Calculations on electrons in rhombohedral Bi6O8S [R-3] with r2SCAN with spin–orbit coupling yield a thermopower S with 1e+18 carriers/cm³ at room temperature of -514 uV/K, a thermopower S with 1e+19 carriers/cm³ at room temperature of -318 uV/K, a thermopower S with 1e+20 carriers/cm³ at room temperature of -140 uV/K and a thermopower S with 1e+21 carriers/cm³ at room temperature of -35 uV/K. Calculations on rhombohedral VCrO3 [R3c] (T = 300 K) with r2SCAN+U yield a κ_L along a of 28 W m⁻¹ K⁻¹, a κ_lat (b axis) of 28 W m⁻¹ K⁻¹ and a lattice thermal conductivity along the c axis of 31 W m⁻¹ K⁻¹. Calculations on tetragonal BiF5 (bismuth pentafluoride) [I4/m] with r2SCAN and r2SCAN+rVV10 yield a highest LO frequency of the IR-active modes of 627 cm⁻¹. With r2SCAN with spin–orbit coupling, we obtain for electrons in tetragonal HgCu2SiSe4 [I-42m] (remark: The undoped crystal's own electrons and holes change the coefficient by 10 μV/K or more up to 10¹⁸ per cm³ at 600 K and up to 10¹⁹ at 900 K, and the second set's often at heavier doping and lower temperature too. Those values hang on the gap, and on giving electrons and holes the same relaxation time. r2SCAN usually makes a gap too narrow. HSE06 gives these bands a gap of 0.88 eV) a thermopower S with 1e+18 carriers/cm³ at 600 K of -147 uV/K, a thermopower S with 1e+19 carriers/cm³ at 600 K of -124 uV/K and a thermopower S with 1e+20 carriers/cm³ at 600 K of -98 uV/K.